Simulation summary

Compound	Symmetry	System	Theory	Result
CaPt2O4	P4_2/mmc	neutral antisite Pt on the Ca sublattice, 28-atom host supercell	HSE06	near-Fermi-level density of states (DOS, window half-width ≈ 0.4 eV) 0.356 states/eV per atom
Mg2Ti3AlS8	R-3m	-	r2SCAN	near-Fermi-level density of states (DOS, window half-width ≈ 0.4 eV) 0.400 states/eV per atom; electron spin polarization in an energy window around E_F 95.23 %; largest atomic spin magnetic moment 0.841 μB